First-principles data

Ga on Si's site next to Mg on Si's site in 4H-SiC in P63mc (4H polytype, charge 0, spin 3/2, on the hexagonal site of Si and the quasi-cubic site of Si, about Cs symmetry) was studied in r2SCAN on HSE06 geometries, where its net spin on all the C atoms equals 2.78 electrons, its net spin on all the Ga atoms equals 0.01 electrons, its net spin on all the Mg atoms equals 0.14 electrons and its net spin on all the Si atoms equals 0.07 electrons.